r2SCAN meta-GGA gives substitutional aluminum on the titanium site in an orthorhombic Hf0.5Zr0.5O2 capacitor with TiN(111) top and bottom electrodes (in the electrode's outer plane at interface 1, at a site bonded to 3 N + 1 O + 1 Zr, 6.3×10¹³ per cm²) (remark: one site in one model; includes another atom's leaving its site) a minimum bond length at the Al atom (Al–N bond) of 1.98 Å.